When tin niobium sulfide (SnNbS2) (No. 156) is calculated with r2SCAN, the ΔHf is -0.95 eV atom⁻¹. When strontium antimonide (Sr2Sb) (No. 139) is calculated with r2SCAN, the ΔHf is -1.05 eV atom⁻¹. We ran r2SCAN on thallium zinc sulfide (Tl2Zn3S4) (No. 72) and found that its ΔHf is -0.73 eV atom⁻¹. We ran r²SCAN+rVV10 on ZrSiSb (P4/nmm) and found that its ΔHf is -0.66 eV atom⁻¹. We ran r2SCAN on the Rh-Ti-Sn compound Rh2TiSn (No. 139) and found that its ΔHf is -0.78 eV atom⁻¹. We ran PBE on Na2CuH3 (P-62m) and found that its ΔHf is -0.07 eV atom⁻¹. We ran PBEsol on palladium tin sulfide (Pd7SnS) (No. 38) and found that its ΔHf is -0.34 eV atom⁻¹. When zirconium tin oxide (ZrSnO4) (No. 65) is calculated with r2SCAN, the ΔHf is -2.76 eV atom⁻¹. We ran r2SCAN on europium iron fluoride (EuFeF6) (No. 148) and found that its ΔHf is -3.24 eV atom⁻¹. When YPt2Sn (P63/mmc) is calculated with PBEsol, the ΔHf is -1.02 eV atom⁻¹. When calcium lanthanum aluminum silicide (CaLa3AlSi5) (No. 38) is calculated with r2SCAN, the ΔHf is -0.71 eV atom⁻¹. When barium phosphide (Ba3P2) (No. 62) is calculated with r²SCAN+rVV10, the ΔHf is -1.24 eV atom⁻¹. As measured, Ba3P2 (phase not stated) has a formation enthalpy of -118 kcal/mol, or -1.023 eV/atom (298 K). When B2SeS2 (No. 109) is calculated with r²SCAN+rVV10, the ΔHf is -0.36 eV atom⁻¹. When Zr2AlGe (Amm2) is calculated with LDA, the ΔHf is -0.75 eV atom⁻¹. We ran PBEsol on magnesium aluminum sulfide (MgAl2S4) (No. 7) and found that its ΔHf is -1.18 eV atom⁻¹. When cesium yttrium zinc telluride (CsYZnTe3) (No. 63) is calculated with r²SCAN+rVV10, the ΔHf is -1.31 eV atom⁻¹. When radium tungsten oxide (Ra2WO5) (No. 62) is calculated with r2SCAN, the ΔHf is -2.86 eV atom⁻¹. We ran BEEF-vdW on the Y-Sc-Ni compound Y2ScNi2 (No. 148) and found that its ΔHf is -0.40 eV atom⁻¹. We ran r2SCAN on In2Ge3Te3O18 (No. 155) and found that its ΔHf is -1.42 eV atom⁻¹. When magnesium zinc selenide (MgZnSe2) (No. 115) is calculated with r²SCAN+rVV10, the ΔHf is -0.96 eV atom⁻¹. When niobium sulfide (Nb3S7) (No. 174) is calculated with PBE, the ΔHf is -0.82 eV atom⁻¹. We ran PBEsol on actinium iridium boride (AcIr4B4) (No. 86) and found that its ΔHf is -0.53 eV atom⁻¹. When HfNF (No. 166) is calculated with r²SCAN+D4, the ΔHf is -2.76 eV atom⁻¹. We ran r2SCAN on CaIF (No. 129) and found that its ΔHf is -3.06 eV atom⁻¹.